Computed values

ZnBi2TiO6 [R3, rhombohedral]
functional: LDA+U
theoretical band-gap energy: 2.63 eV

Hf2ZrS3Se3 [P3m1, trigonal], at 2 GPa
functional: DFT (LDA)
theoretical band-gap energy: 0.00 eV

Cd3Sc3As3SeS2 [Cm, monoclinic]
functional: PBE0
theoretical band-gap energy: 2.96 eV

SiGe3O8 [P2/m]
functional: DFT-r2SCAN
theoretical band-gap energy: 3.17 eV

BeCdSi2As4 [I-4, tetragonal], -1.5% uniaxial strain along [001]
functional: DFT-HSE06
theoretical band-gap energy: 1.80 eV

BaSrMn2Sn2Sb2 [Amm2, orthorhombic]
functional: DFT-HSE06
theoretical band-gap energy: 0.00 eV

FePd2Cu [P4/mmm, tetragonal], +0.75% uniaxial strain along [001]
functional: PBEsol+SOC
theoretical band-gap energy: 0.00 eV

CuAl3 [P2_1/m, monoclinic], on the lattice of AgAl3
functional: DFT-HSE06
theoretical band-gap energy: 0.00 eV